Simulation summary

With r²SCAN+D4, we obtain for indium(III) oxide (space group Pnma, orthorhombic) (remark: doubtful: it includes the strain energy of another functional's geometry) an energy relative to the Ia-3 phase of 215.5 meV/atom.
With MACE-MPA-0 (machine-learned potential), we obtain for hexagonal Gd2O3 (space group P-3m1) an energy relative to the Ia-3 phase of 52.74 meV/atom.